compound  space group  case  theory  remark  result
beta-Ga2O3  C2/m  pair made of lithium on the gallium site and an oxygen vacancy, lowest formation energy configuration for each q  DD-r²SCAN  not checked against measurements  (2+/+) defect level above the top of the valence band 1.37 eV; shift per unit pressure of the (+2/+1) defect level measured from the valence band edge, ET − EV -11 meV/GPa; pressure coefficient of EC − ε(+2/+1) 56 meV/GPa
Ag  Fm-3m  Pd substituting for Ag at an intrinsic stacking fault (ISF) on (111)  r²SCAN (VASP)  -  ΔV_rel at a site remote from the fault plane -2.8 Å³
reaction Ru(tmm)(CO)* → Ru(tmm)* + CO* on Ru(0001)  -  tmm: trimethylenemethane  r²SCAN+rVV10//rev-vdW-DF2  the same calculation in rev-vdW-DF2 missed its lab check  transition-state energy relative to the adsorbed reactant 0.53 eV
non-crystalline In–Ga–Zn oxide with [In]:[Ga]:[Zn] = 2:1:1  -  In atom (neighbours O at 2.04, 2.11, 2.13 and 2.13 Å; H at 1.86 Å; nearest metal In at 3.27 Å; 1.86 Å from the defect) at interstitial H (charge 0; as H on metal; nearest metals In at 1.9 Å, Ga at 2.5 Å, In at 3.0 Å, Zn at 3.2 Å and In at 3.3 Å)  LAK on r²SCAN geometries  a learned potential made the glass; the structure isn't a minimum in HSE06; the isotropic part lacks core polarization; this form is never the stable one in HSE06  ¹¹⁵In isotropic hyperfine coupling constant -511 MHz; principal hyperfine parameter Aii of ¹¹⁵In (smallest in magnitude) -464 MHz; principal value of A(¹¹⁵In) with the second-largest magnitude -527 MHz; largest-magnitude principal value of the ¹¹⁵In hyperfine tensor -543 MHz
gas-phase reaction Pt(CO)3(CNMe) → Pt(CO)2(CNMe) + CO  -  CNMe: methyl isocyanide  a collision-limit estimate on PBE0-D3(BJ)  not checked against measurements  log10(k∞,max/s⁻¹) at 200 °C 11.7; log10(k∞,max/s⁻¹) at 300 °C 12.8
m-HfO2 (010) slab in vacuum (P21/c, 6 cation layers)  -  bare 2×1 slab  one-shot HSE06 on r²SCAN+rVV10 orbitals and geometries  not checked against measurements  surface energy per unit area (mean of both faces) 1.43 J m-2; E − E(bulk monoclinic P21/c) 391.3 meV per cation
interstitial H in a non-crystalline In-Ga-Zn mixed oxide (In:Ga:Zn = 3:1:1 by moles of metal)  -  -  DD-PBE0  a learned potential made the glass; the activation energy is too high, to judge by measurements  σ(Em) for long-range migration from the deepest site, over samples, q = +1 0.15 eV
ordered Sc0.125Al0.875N  Cm  tungsten on the aluminum site, chemically ordered alloy, 2a site, 4 N neighbors, mean bond length 1.91 Å  DFT (r2SCAN)  the spin is unsure  unpaired electron count at charge +3 0.0; unpaired electron count at charge +2 1; unpaired electron count at charge +1 2; unpaired electron count at charge -1 2; unpaired electron count at charge -2 3; μ_W in the PAW sphere at defect charge state q = +2 0.79 Bohr magnetons
ordered Hf0.5Zr0.5O2  Pc  pair made of an oxygen self-interstitial and an oxygen self-interstitial, polar orthorhombic phase, Hf and Zr in alternate (001) planes, charge +1, spin 1/2, about C1 symmetry, nucleus: O with 2 Hf at 2.04 to 2.15 Å and 1 Zr at 2.19 Å, 2.44 Å from the atom with the most spin  r²SCAN on HSE06 geometries  this charge is never the stable one  ¹⁷O quadrupole coupling constant 1.01 MHz; local spin population from Voronoi analysis 0.074 electrons
ZrSiO4  I41/amd  indium on the zirconium site  DD-RSH-CAM  a lower state may be missing; a charge may not be stable; the carriers may be the host's own; this method missed its lab check  (+/0) defect level above the top of the valence band 1.52 eV; (+/0) defect level below the bottom of the conduction band 6.46 eV
germanium dangling bond back-bonded to three germanium atoms near the interface of GeO2 with Ge(001)  -  0.9 Å into the Ge from interface 1, total charge 0, reaction: Ge-H + HF → Ge-F + H2  HSE06 + transition-state theory with a kT/h prefactor  one path at one site in one model; may include a change elsewhere in the stack; not checked against measurements  common logarithm of the forward rate coefficient in s⁻¹, with zero-point correction, at 125 °C -7.9; common logarithm of the forward rate coefficient in s⁻¹, with zero-point correction, at 400 °C 0.9; common logarithm of the zero-point-corrected back-reaction rate in s⁻¹ at 125 °C -5.5; common logarithm of the zero-point-corrected back-reaction rate in s⁻¹ at 400 °C 2.2
non-crystalline In–Ga–Zn oxide with [In]:[Ga]:[Zn] = 5:1:6  -  O atom (bonded to 3 In and 1 Zn; 3.24 Å from the defect) at an O vacancy holding one H (charge -1; as H on metal; the missing O was bonded to 1 In, 1 Ga and 1 Zn; nearest metals In at 1.7 Å, In at 2.0 Å, In at 2.3 Å, Zn at 2.3 Å and Zn at 3.7 Å)  HSE06 on r²SCAN geometries  such values missed their lab check; a learned potential made the glass; the structure isn't a minimum in HSE06; metals trap two of the electrons, and in HSE06 such forms are almost never as stable as charge +1  C_Q(¹⁷O) -2.62 MHz
hexafluorobutadiene adsorbed on a free monolayer of MoS2  -  intact molecule, surface coverage 0.72 nm^-2  HSE06-D3//r²SCAN+rVV10  not checked against measurements  Ead (negative values indicate attraction to the surface) -0.48 eV
TiO2 in the rutile structure with Ti partially replaced by Nd and Ta (1 and 1, respectively, in 8 formula units)  -  lowest-energy configuration in the search, zero-stress geometry, symmetry P1, a ≤ b along the parent rutile axes  PBEsol on r²SCAN+rVV10 geometries  not checked against measurements; functionals give different forms of the rutile cell  a-axis Born effective charge averaged over the Ti atoms 5.48 e; mean Born effective charge Z*bb of Ti 5.38 e; mean Z*cc(Ti) 6.59 e; a-axis Born effective charge averaged over the Nd atoms 4.21 e; mean Born effective charge Z*bb of Nd 4.23 e; mean Z*cc(Nd) 5.30 e
BaTiO3(1 0 0) slab  P4mm  tetragonal perovskite structure, 15.9 Å slab, relaxed in the 1×1 cell, cut between atomic planes 1.99 Å apart, with Ti and O outermost on one side and Ba and O on the other, on the side cut with Ba and O outermost, for the O atom 1.89 Å below the outermost atom  DFT (r2SCAN)  in r2SCAN the structure is unstable, or nearly so, even before it's strained; may depend on the slab's thickness  outward displacement from the ideal bulk position 0.04 Å; lateral atomic relaxation from the bulk-truncated position 0.03 Å; partial charge from Bader analysis -1.29 e; d_min(O-Ti) 1.859 Å
elementary step HCHO* → CH2* + O* at the N/Ti-terminated (100) surface of TiN  -  -  harmonic transition-state theory on RPBE//rev-vdW-DF2  the barrier may be too low, as DFT didn't follow the whole path  log10 kf(200 °C) in s⁻¹ 4.3; log10 kf(300 °C) in s⁻¹ 5.9; log10 kf(400 °C) in s⁻¹ 7.0; log10 of the reverse rate constant in s⁻¹ at 300 °C, per site at unit coverages 6.7; reactive sticking coefficient at 300 °C (log10) -5.7
an extra Al atom in hydrogenated amorphous silicon carbonitride (SiCN:H) with 21% H  -  Fermi level at mid-gap  r²SCAN+rVV10 on r²SCAN geometries  not checked against measurements; the glass is a bond-switching model; no lower charge was tried; the guest binds to a flaw of the glass in some cells; an electronic state is unsure  charge state with the lowest formation energy 0.00 e
TiCp adsorbed on Al-terminated γ-TiAl(110)  -  -  rev-vdW-DF2  this method missed its lab check  formation energy (reference species: Ti(s), CH4(g), H2(g)) 3.79 eV
gaseous bis(1-dimethylamino-2-methyl-2-propoxo)germanium (Ge(dmamp)2)  -  N atom (bonded to 3 C and Ge), isolated molecular species  r²SCAN+rVV10  -  d_min(N–C) 1.46 Å; largest bonded N–C distance 1.47 Å; d(N–Ge) 2.29 Å
polar o-Hf0.25Zr0.75O2 with 12.5% of the cations replaced by Y and 3.12% of the O sites left vacant as compensation  -  0 GPa, Zr21Hf7Y4O62 quasirandom supercell, single configuration  DFT (r2SCAN)  not checked against measurements; a more distorted form of the stress-free polar phase is lower  unit-cell edge length a 5.270 Å; lattice parameter b 5.116 Å; lattice constant c 5.141 Å
InP  F-43m  interstitial H at the (110) antiphase boundary, after shear displacement parallel to the boundary plane, starting from the ideal structure, defect charge q = +1  DFT (r2SCAN)  -  Q_Bader(H), lowest-energy fault site -0.44 e; dNN(H), lowest-energy fault site 1.829 Å; hydrogen Bader net charge away from the fault (bulk-like site) -0.54 e; dNN(H) far from the fault 1.428 Å
amorphous SiO2 on amorphous InGaZnO4  -  O atom (bonded to 1 Si at 1.59 Å and 1 In at 2.00 Å with an angle of 144°; 2.6 Å from the defect's centre; 1.1 Å into the amorphous SiO2 from the interface) at an O vacancy (charge +2; 1.3 Å into the amorphous InGaZnO4 from the interface) in a stack  PBEsol ΔSCF on HSE06 geometries  atoms' shifts narrowly missed their lab check; one small model of the interface; includes a wider rearrangement of the stack; atoms move off their sites; not converged with the cell's size  O 1s CLS vs. the same atom with the defect absent 0.81 eV; O 1s core-level shift in the initial-state approximation, with respect to the same atom in the absence of the defect 0.91 eV
gas-phase dissociative electron attachment e⁻ + GaMe2(iBu) → GaMe2 + iBu⁻  -  -  PBE0-D3(BJ)//ωB97X-D3(BJ)  not checked against measurements  thermodynamic energy threshold E_thr at 0 K 3.04 eV
Mo adatoms on a Mo(321) slab  -  supercell area of 1.11 nm²  RPBE//rev-vdW-DF2  not checked against measurements; lies above a mixture of thinner and denser layers in rev-vdW-DF2  E_form per adsorbate (mean, 3.6 nm⁻², μ_Mo = bulk Mo) 0.10 eV; E_form per adsorbate (mean, 7.2 nm⁻², μ_Mo = bulk Mo) 0.03 eV; E_form per adsorbate (mean, 9.0 nm⁻², μ_Mo = bulk Mo) 0.04 eV; E_form per adsorbate (mean, 12.6 nm⁻², μ_Mo = bulk Mo) 0.02 eV
amorphous Si3N4, surface groups: 4.3 NH2/nm² + 4.3 NH/nm²  -  MoCl5 adsorbed on a full inhibitor layer of benzotriazole (bound by benzotriazole + NH2* → C6H4N3* + NH3; 3.4 per nm²), less one molecule per cell,, surface cell area 1.16 nm²  transition-state theory on rev-vdW-DF2//r²SCAN+rVV10  not checked against measurements; one patch of a glass that a learned potential made; the slab has a lower form; with estimated vibrations  Arrhenius activation energy of molecular desorption at 400 °C 1.02 eV; decadic logarithm of the molecular desorption rate constant in s⁻¹ at 250 °C 9.2; decadic logarithm of the molecular desorption rate constant in s⁻¹ at 400 °C 11.4; decadic logarithm of the molecular desorption rate constant in s⁻¹ at 550 °C 12.8
OSG network (SiCOH) of composition Si32C16O48H32 whose bridging units are 25% CH2  -  reaction Si-O + H2 → Si-H + H-O of one molecule with one Si-O bond, a single typical 1.63 Å bond between the attacked Si (bound to 4 O) and the leaving O (bound to 2 Si, bond angle 128°)  rev-vdW-DF2 on r²SCAN+rVV10 geometries  the same calculation in r2SCAN+rVV10 missed its lab check on reaction energies; the glass is a bond-switching model  ΔE_rxn (vs. free molecule + empty glass, negative = favourable) 1.80 eV
α-cristobalite SiO2(101) with 4.9 single silanols per nm²  -  Se atom (in C6H17HfN2Se; bonded to H and Hf; accepting an H bond from O) of the adsorbed product of the step O-Hf(NEtMe)3* + H2Se → O-Hf(NEtMe)2(SeH)* + HNEtMe (earlier: Hf(NEtMe)4 binds at O-H and loses NEtMe as HNEtMe), coverage 0.61 per nm²  HSE06 ΔSCF on r²SCAN+rVV10 geometries  not checked against measurements; the product may have lower forms  EB(Se 3d5/2) − EB(Se 3d5/2 of Se bonded to 2 H in gas-phase H2Se) -2.47 eV
Si(110) covered by a monolayer of hydrogen (one atom bound to each uppermost Si)  -  reaction Si-H* + SiCl4 → Si-SiCl3* + HCl, in-plane cell area 1.25 nm², pressure of the gas 10 Pa  transition-state theory on optB88-vdW//r²SCAN+rVV10  r2SCAN+rVV10 missed its lab check on sticking probabilities; with estimated vibrations  log10 of the forward rate constant from the adsorbed state (s⁻¹) at 250 °C -13.7
InGaZnO4  P2/m  pair made of nitrogen on the oxygen site and nitrogen on the oxygen site, Ga and Zn ordered in rows, charge +3, spin 1/2, on the O site with 2 Ga and 2 Zn at a mean 1.99 Å and the O site with 1 Ga and 3 In at a mean 2.15 Å, about Cs symmetry, nucleus: In with 6 O at 2.10 to 2.40 Å and 1 N at 2.35 Å, 2.35 Å from the atom with the most spin  DD-PBE0 on HSE06 geometries  the isotropic part lacks core polarization  Fermi contact hyperfine parameter a of ¹¹⁵In 112 MHz; anisotropic ¹¹⁵In hyperfine interaction constant b (A∥ = a + 2b) 18.9 MHz
gas-phase reaction Co(iPr-fmd)2 → Co(iPr-fmd) + iPr-fmd  -  iPr-fmd: N,N'-diisopropylformamidinato  PBE0-D3(BJ)  not checked against measurements  bond dissociation energy at 298 K (as an enthalpy) 400.1 kJ mol⁻¹; molar reaction entropy Δ_rS_m at 298 K and 1 bar 204 J/(mol K)
a-WO3 with 4.1 OH/nm² (W native oxide model)  -  MoCl5 adsorbed on a full inhibitor layer of bis(dimethylamino)dimethylsilane (bound by SiMe2(NMe2)2 + 2 H* → SiC4H13N* + C2H7N; 2.0 per nm²), surface cell area 1.46 nm²  transition-state theory on r²SCAN+rVV10  not checked against measurements; one patch of a glass that a learned potential made; other bonds change too; with estimated vibrations  Arrhenius activation energy of molecular desorption at 400 °C 0.54 eV; base-10 logarithm of the Arrhenius A factor for non-dissociative desorption in s⁻¹ at 400 °C 16.5; decadic logarithm of the molecular desorption rate constant in s⁻¹ at 250 °C 11.3; decadic logarithm of the molecular desorption rate constant in s⁻¹ at 400 °C 12.5
the gas-phase ion-pair formation e⁻ + GaMe(nBu) → Ga(nBu)⁺ + CH3⁻ + e⁻  -  -  ωB97M-V//ωB97X-D3(BJ)  not checked against measurements  thermodynamic energy threshold E_thr at 0 K 8.58 eV